crystal  space group  functional  remark  result
ordered Zn₀.₂₅Cd₀.₇₅S₀.₂₅Te₀.₇₅  #8  r2SCAN meta-GGA  -  volumetric mass density 5.515 g cm⁻³; ⟨dNN⟩ 2.554 Å; length of lattice vector a 8.854 Å; unit cell dimension b 8.907 Å; cell parameter along the c axis 7.617 Å; ∠(a, c) of the conventional cell 125.0 deg
TiAuAl  #216  r2SCAN meta-GGA  -  volumetric mass density 8.082 g cm⁻³; ⟨dNN⟩ 2.627 Å; length of lattice vector a 6.068 Å; mean distance between the titanium site and the 4 closest atoms 2.627 Å
ordered MgScMo₀.₅W₀.₅O₄  #12  r2SCAN meta-GGA  not the ground state; doubtful: the cells may be in different spin or electronic states, so their differences needn't come from the stated change  volumetric mass density 5.562 g cm⁻³; ⟨dNN⟩ 2.008 Å; length of lattice vector a 10.59 Å; unit cell dimension b 6.339 Å; cell parameter along the c axis 5.792 Å; ∠(a, c) of the conventional cell 123.0 deg
CdGe₂O₂Br₂  #12  r2SCAN+rVV10  -  volumetric mass density 5.177 g cm⁻³; ⟨dNN⟩ 2.203 Å; length of lattice vector a 12.47 Å; unit cell dimension b 3.621 Å; cell parameter along the c axis 7.935 Å; ∠(a, c) of the conventional cell 126.4 deg
CuCo₂Al₃  #123  r2SCAN meta-GGA  -  volumetric mass density 6.162 g cm⁻³; ⟨dNN⟩ 2.464 Å; length of lattice vector a 2.824 Å; cell parameter along the c axis 8.863 Å; mean distance between the copper site and the 12 closest atoms 2.644 Å
CsBiF4  P4/mmm  HSE06 hybrid DFT  -  volumetric mass density 6.087 g cm⁻³; ⟨dNN⟩ 2.497 Å; length of lattice vector a 4.028 Å; cell parameter along the c axis 7.028 Å; mean distance between the cesium site and the 8 closest atoms 2.990 Å
LiBrF₂  #166  HSE06 hybrid DFT  -  volumetric mass density 3.378 g cm⁻³; ⟨dNN⟩ 2.041 Å; length of lattice vector a 3.493 Å; cell parameter along the c axis 17.42 Å; mean distance between the lithium site and the 6 closest atoms 2.217 Å
InTaF₆  #166  r2SCAN meta-GGA  -  volumetric mass density 5.026 g cm⁻³; ⟨dNN⟩ 2.033 Å; length of lattice vector a 7.703 Å
Al₆BSb₇  #160  r2SCAN meta-GGA  -  volumetric mass density 4.352 g cm⁻³; ⟨dNN⟩ 2.588 Å; length of lattice vector a 4.283 Å; cell parameter along the c axis 73.83 Å; mean first-shell distance at the Sb site 2.627 Å
Te4O4SeS3  Cm  r2SCAN+D3(BJ)  -  volumetric mass density 5.367 g cm⁻³; ⟨dNN⟩ 2.128 Å; length of lattice vector a 8.567 Å; unit cell dimension b 7.210 Å; cell parameter along the c axis 8.282 Å; ∠(a, c) of the conventional cell 115.0 deg
PbSi₄C₅  #82  r2SCAN meta-GGA  -  volumetric mass density 5.454 g cm⁻³; ⟨dNN⟩ 1.922 Å; length of lattice vector a 7.136 Å; cell parameter along the c axis 4.539 Å; mean distance between the lead site and the 4 closest atoms 2.227 Å
MnCoNiCd  #216  r2SCAN meta-GGA  -  volumetric mass density 8.721 g cm⁻³; ⟨dNN⟩ 2.602 Å; length of lattice vector a 6.010 Å; mean distance between the cadmium site and the 8 closest atoms 2.602 Å